Simulation summary

At the r2SCAN+rVV10 level, cubic Nb6InBi in Pm-3 shows a magnetic moment of 0.1 Bohr magnetons per atom.

At the r2SCAN+rVV10 level, triclinic Te2O3F2 in P-1 shows a heat of formation of -1.6 eV per atom.

At the DFT-HSE06 level, rhombohedral CuAlP2S6 in R3 shows a calculated band gap of 3.2 eV.

According to r2SCAN+rVV10, Cu(CO)(HSO4) in P21/c has a heat of formation of -1.1 eV per atom.

At the DFT-r2SCAN level, trigonal Hf2N in P-3m1 shows a shear modulus μ of 111 GPa and a modulus of elasticity in tension of 279 GPa.

At the DFT-r2SCAN level, Zr4TaN4 in I4/m shows a magnetic moment of 0.0 Bohr magnetons per atom.

According to DFT-r2SCAN, neutral Vac_N in rhombohedral Hf4AuC2N in R-3m (N-rich) has a defect formation enthalpy ΔHf of 3.5 eV.

At the the study of doping limits (r2SCAN, against HSE06's band edges) level, AgZn2GaSe4 in I-42m shows an n-type doping limit below the conduction band minimum of 0.428 eV and a p-type Fermi level limit above Ev of 0.39 eV.

At the DFT-r2SCAN level, the (01-12) surface of Zn4Al in R-3m shows a specific surface energy of 0.7 J/m^2.

According to DFT-HSE06, triclinic NaTbSi2O6 in P-1 (remark: 4f levels left out) has a calculated band gap of 6.0 eV.

At the DFT-r2SCAN level, monoclinic CuAg9 in C2/m shows a heat of formation of 0.0 eV per atom.

At the DFT-r2SCAN level, hexagonal Ti2CP in P63/mmc shows a volume of 13 Å³ per atom.

At the DFT-HSE06 level, rhombohedral Ac6IrO12 in R-3 shows a calculated Eg (direct) of 2.22 eV and a calculated SOC-corrected band gap of 1.94 eV.

According to DFT-r2SCAN, tetragonal MnAu2 in I4/mmm has a heat of formation of -0.3 eV per atom.

According to DFT-r2SCAN, rhombohedral Ni3Pt4 in R3 has a magnetic moment of 0.6 Bohr magnetons per atom.

At the the study of a defect (r2SCAN+rVV10, against HSE06's band edges) level, Co_i in monoclinic Sn3S4 in C2/m shows a formation energy of the interstitial with the Fermi level at midgap, referenced to the pure element of -0.28 eV.